DFT results

With r2SCAN+U, we obtain for Co2GeO4 in R-3m a linear strain along a (%) per 1% increase in volume of 0.34 and a percentage lattice strain Δc/c at 1% volume dilatation of 0.32.

Calculations on Ba3SiS5 in Pnma with r2SCAN+rVV10 yield a linear strain along a (%) per 1% increase in volume of 0.41, a Δb/b (%) per 1% ΔV/V of 0.20 and a percentage lattice strain Δc/c at 1% volume dilatation of 0.39.

Calculations on Ti2Ge3Si in C2221 with r2SCAN meta-GGA yield a linear strain along a (%) per 1% increase in volume of 0.37, a Δb/b (%) per 1% ΔV/V of 0.41 and a percentage lattice strain Δc/c at 1% volume dilatation of 0.23.

With r2SCAN meta-GGA, we obtain for Ru3Al2B2 in Cmmm a linear strain along a (%) per 1% increase in volume of 0.32, a Δb/b (%) per 1% ΔV/V of 0.38 and a percentage lattice strain Δc/c at 1% volume dilatation of 0.30.